Computed values

HISS gives Ba$_{2}$Zn in I4/mmm a density of states within about 0.4 eV of the Fermi level of 0.851 states/eV per atom.

HSE gives GeK$_{2}$MgS$_{4}$(1 0 0) in C2 (d$_{slab}$ = 10.6 Å) a surface energy of 0.31 J/m².

r²SCAN predicts that CaTl2PbBr6 in R3 has an energy of formation of -1.51 eV per atom.

DFT-LDA gives the (001) surface of Sc2Te3 in Fddd (18.2 Å film) (remark: doubtful: it includes the strain energy of another functional's geometry) a surface energy of 0.46 J/m².

DFT-LDA predicts that the (010) surface of InAl4As2Sb3 in Cm (8.5 Å film) has an ionization potential of 5.13 eV.

HISS predicts that AgIn$_{2}$SbTe$_{2}$(1 0 0) in Cmc2$_{1}$ (d$_{slab}$ = 13.7 Å) has a computed smallest direct gap of 1.071 eV.

r²SCAN0 gives a Mn atom occupying a Zn lattice site (Mn$_{Zn}$) (site 1 of 2) in Cd$_{3}$MgO$_{6}$Zn$_{2}$ in Cm (site fraction 1/4) (remark: doubtful) a computed widest gap near the Fermi level of 2.162 eV.

PET-OMAD-S+D3(BJ) (machine-learned potential) predicts that an I atom occupying a Se lattice site (I$_{Se}$) (site 1 of 2) in Hf$_{5}$S$_{6}$Se$_{4}$ in C2/m (site fraction 1/12) has a substitution energy of -0.21 eV.